- Sc2InN3 (P-3m1), -1.2% biaxial strain in the (0001) plane: HSE03 calculated band gap 1.84 eV
- SnWS3Se (P3m1): HSE (remark: doubtful: the step to a band edge, which was taken from another method's bands, may not hold here) calculated band gap 0.34 eV
- MgCd3S2Se2 (Cm): HSE06@PBE calculated band gap 2.06 eV
- YTaO4 (Pmn2_1): GGA-PBEsol calculated band gap 4.42 eV; vs experiment: YTaO4 (phase not stated): optical gap 5.1 eV (absorbance spectrum)